Calculated properties

At the r2SCAN+D4 level, a neutral As vacancy (site 3 of 3) in B6PAs3Sb2 (P3m1) (48-atom cell, from the pure elements) (remark: doubtful: it includes the strain energy of another functional's geometry) shows a ΔEf of 5.5 eV.
According to DFT (r2SCAN), a neutral Cu vacancy (VCu) (site 3 of 3) in Cu4Sr2GeAs3 (P-4m2, no. 115) (30-atom cell, chemical potentials of the pure elements) has a ΔEf of 0.5 eV.